First-principles data

With rev-vdW-DF2, we obtain for Cu(dmap)2 adsorbed on Al-terminated θ-CuAl2(001) precovered with 5.5 CH3 per nm² (1.83 nm² cell, dmap: 1-dimethylamino-2-propoxide) (remark: the surface itself rearranges; the layer rearranges into a higher form than its reference, and a lower one may exist) a shortest bond from adsorbate Cu to surface Al of 2.39 Å, a shortest bond from adsorbate O to surface Al of 1.82 Å, a longest C-C bond length within the adsorbate of 1.54 Å, a Cu-O bond length within the adsorbate of 2.13 Å, a longest C-O bond length within the adsorbate of 1.46 Å and a longest C-N bond length within the adsorbate of 1.49 Å.